We ran r2SCAN on a 2D sheet of Sc2Sb2STe5 (remark: doubtful: it includes the strain energy of another functional's geometry) and found that its energy of formation is -0.8 eV per atom.